Computed values

Calculations on monoclinic Cs₃RbPb₄I₁₂ (space group Pm) with DFT-r2SCAN yield a transverse speed of sound in a polycrystal of 1.109 km/s and an elastic Debye temperature of 102.8 K.